We ran DD-RSH-CAM on Al at an interstitial site (Al(i)) in alpha-molybdenum trioxide (remark: this charge state isn't settled) and found that its closest aluminum–oxygen distance, charge state +3 is 1.75 Å, its closest aluminum–oxygen distance, charge state +2 is 1.75 Å and its closest aluminum–oxygen distance, charge state 0 is 1.75 Å.